K7LiS4 [P-43m]
functional: LDA
remark: doubtful: the cell and its end members may not have kept one structure
energy of mixing from Li2S and K2S in the Fm-3m structure: 71.26 meV/atom